Computed values

Crystal  Space group  System  Functional  Remark  Result
Ba1 Cu1 Ge3  I4mm  on the lattice of BaAuGe3  PBEsol  -  lowest zone-center optical phonon frequency (negative if imaginary) 88.62 cm^-1
Al1 In4 P3 Sb2  Cm  -  LDA  doubtful: the gap is so narrow that the bands may be inverted  directional harmonic mean hole mass ⟨1/mh*⟩⁻¹ 0.087 m_0
BSH  P21/m  -  vdW-DF3-opt1  -  lowest zone-center optical phonon frequency (negative if imaginary) 60.90 cm^-1
Au2 Cu1 Sb1 Se4  I-4  -  r2SCAN  -  mass density 7.315 g/cm^3; average nearest-neighbor distance ⟨dNN⟩ 2.470 angstrom; a 5.938 angstrom; unit cell dimension c 11.53 angstrom; mean separation ⟨d⟩ between copper and its 4 closest neighbors 2.391 angstrom; mean separation ⟨d⟩ between gold and its 4 closest neighbors 2.593 angstrom
C1 La4 S2 Se1  P2/m  -  PBEsol  -  lowest zone-center optical phonon frequency (negative if imaginary) 74.96 cm^-1; e-ph coupling constant 0.442; mean free path of electrons at 300 K 5.292 nm
K1 Lu1 Te2  R-3m  -  SevenNet-l3i5 (machine-learned potential)  -  bulk modulus B 28 GPa
Pd1 Si2 Ta2  Immm  -  PET-OMAD-S (machine-learned potential)  -  bulk modulus B 200 GPa
Ca1 La1 Pd1 Zn2  C2  -  PBEsol  -  electronic density of states near the Fermi level (within about 0.4 eV) 0.629 states/eV per atom; maximum zone-centre phonon frequency ω_max of the modelled cell 230.7 cm^-1; Ca2PdZn2–La2PdZn2 mixing energy (Immm endmembers as reference) 13.33 meV atom⁻¹
In1 Ir2 Ti1  I4/mmm  on the lattice of HfIr2In  r2SCAN  -  300 K lattice-scattering resistivity in the basal plane 66.49 μΩ cm; c-axis electron-phonon resistivity at 300 K 7.310 μΩ cm; e-ph coupling constant 0.286; mean free path of electrons at 300 K 11.10 nm
ordered Ga0.5Al0.5N  P4/mmm  +2% biaxial strain in the (100) plane, other dimensions held  r2SCAN  -  average nearest-neighbor distance ⟨dNN⟩ 2.088 angstrom; minimum first-shell distance around N 2.088 angstrom; maximum first-shell N–neighbour separation r_max 2.111 angstrom
N2 Ru1  Pnnm  +3% uniaxial strain along [001]  r²SCAN-L  -  volume per atom 9 A^3/atom
ordered Sr0.5Ba0.5O2  C2/m  -  r²SCAN+D3(BJ)-ATM  without LO-TO splitting  highest phonon wavenumber at q = 0 (without LO–TO splitting) 919 cm^-1
VGa  Cmmm  -  r2SCAN  -  bulk modulus B 163 GPa
Br2 Ga1 I1  P6_3/mmc  -  PBEsol  without LO-TO splitting  highest phonon wavenumber at q = 0 (without LO–TO splitting) 201 cm^-1
Ba2CrNbS6  Fm-3m  -  LDA  not the ground state; doubtful: it includes the strain energy of another functional's geometry  heat of formation -1.6 eV/atom
C1 Hf1 O1 Zr1  R3m  -  PBEsol  -  bulk modulus B 215 GPa